We ran DFT (r2SCAN) on an O atom (bonded to 3 Ga; 3.81 Å from the defect) at an O vacancy (charge +2; the missing O was bonded to 4 Ga; nearest metals Ga at 2.1 Å, Ga at 2.1 Å, Ga at 2.3 Å, Ga at 2.4 Å and Ga at 3.1 Å) in non-crystalline Ga2O3 (remark: not checked against measurements; a learned potential made the glass; without the cell's charged background, about 0.2 eV higher per unit of positive charge; with the core hole its sign may differ) and found that its initial-state ΔBE(O 1s) vs. the O mean in the defect-free film is -0.10 eV and its initial-state ΔBE(O 1s) vs. the same atom without the defect is 0.52 eV.
When CH3CH2OH* decomposition to CH3CH2O* and H* on the (0001) face of ruthenium carrying 2.5 acetylacetonate groups per square nanometer (1.59 nm² cell, acac: acetylacetonate) is calculated with harmonic transition-state theory on r²SCAN+rVV10//rev-vdW-DF2 (remark: the same calculation in rev-vdW-DF2 missed its lab check on clean surfaces' barriers; an adsorbed state may be short-lived; the barrier may be too high, as the path starts above the reactants' lowest state), the log10 kb (s⁻¹ per site, unit coverages) at 300 °C is 3.1.